- Ti5Si3(0001) slab with Si/Ti termination and a NO adsorbate layer, surface cell area 1.44 nm²: r2SCAN+rVV10//rev-vdW-DF2 (remark: not checked against measurements; run without spin, with rev-vdW-DF2's change with spin added; the program warned about an electronic state) ΔE_ads per adsorbate (mean, 0.7 nm^-2, negative = exothermic) -4.82 eV, ΔE_ads per adsorbate (mean, 1.4 nm^-2, negative = exothermic) -4.82 eV, ΔE_ads per adsorbate (mean, 4.2 nm^-2, negative = exothermic) -3.68 eV, ΔE_ads per adsorbate (mean, 5.6 nm^-2, negative = exothermic) -3.37 eV, ΔE_ads per adsorbate (mean, 6.9 nm^-2, negative = exothermic) -3.15 eV
- NH3 adlayer on the Ir(100) surface, surface cell area 1.19 nm²: r2SCAN+rVV10//rev-vdW-DF2 ΔE_ads per adsorbate (mean, 0.8 nm^-2, negative = exothermic) -1.55 eV, ΔE_ads per adsorbate (mean, 3.4 nm^-2, negative = exothermic) -1.32 eV, ΔE_ads per adsorbate (mean, 5.0 nm^-2, negative = exothermic) -1.09 eV, ΔE_ads per adsorbate (mean, 6.7 nm^-2, negative = exothermic) -0.88 eV
- adlayer of vtms on Al/Cu-terminated θ-CuAl2(101), 1.88 nm² cell, vtms: vinyltrimethylsilane, SiC5H12: RPBE//rev-vdW-DF2 (remark: not checked against measurements; the surface itself rearranges; a forced packing, past saturation) ΔE_ads per adsorbate (mean, 3.7 nm^-2, negative = exothermic) 1.38 eV, ΔE_ads per adsorbate (mean, 4.3 nm^-2, negative = exothermic) 2.00 eV
- an adlayer of tmeda on Al-terminated NiAl(100), 1.49 nm² cell, tmeda: tetramethylethylenediamine: rev-vdW-DF2 (remark: not checked against measurements) ΔE_ads per adsorbate (mean, 0.7 nm^-2, negative = exothermic) -1.81 eV, ΔE_ads per adsorbate (mean, 1.3 nm^-2, negative = exothermic) -1.67 eV, ΔE_ads per adsorbate (mean, 2.7 nm^-2, negative = exothermic) -1.19 eV
- adlayer of 1,5-cyclooctadiene on the Rh(100) surface, 1.82 nm² cell, cod: 1,5-cyclooctadiene: rev-vdW-DF2 (remark: not checked against measurements) ΔE_ads per adsorbate (mean, 0.6 nm^-2, negative = exothermic) -2.39 eV, ΔE_ads per adsorbate (mean, 1.1 nm^-2, negative = exothermic) -2.35 eV, ΔE_ads per adsorbate (mean, 1.7 nm^-2, negative = exothermic) -2.18 eV, ΔE_ads per adsorbate (mean, 2.2 nm^-2, negative = exothermic) -2.07 eV, ΔE_ads per adsorbate (mean, 2.8 nm^-2, negative = exothermic) -1.85 eV, ΔE_ads per adsorbate (mean, 3.9 nm^-2, negative = exothermic) -1.28 eV
- CH3 adlayer on Al-terminated D0_23 ZrAl3(110), surface cell area 1.47 nm²: r2SCAN+rVV10//rev-vdW-DF2 (remark: not checked against measurements) ΔE_ads per adsorbate (mean, 0.7 nm^-2, negative = exothermic) -2.03 eV, ΔE_ads per adsorbate (mean, 2.7 nm^-2, negative = exothermic) -2.01 eV, ΔE_ads per adsorbate (mean, 4.1 nm^-2, negative = exothermic) -1.97 eV, ΔE_ads per adsorbate (mean, 8.2 nm^-2, negative = exothermic) -1.85 eV, ΔE_ads per adsorbate (mean, 9.5 nm^-2, negative = exothermic) -1.78 eV